DFT results

With DD-r2SCAN, we obtain for a Mo interstitial defect in monoclinic hafnium dioxide (overall spin moment 2 μB when the defect charge is +4, 1 μB when it is +3) (remark: the spin is unsure; an unsure charge correction; the host also self-traps holes; such values missed their lab check) a vertical photoluminescence energy for hole capture at charge +3 of 1.56 eV and a Franck-Condon photoionization energy for hole release from charge +4 of 3.31 eV.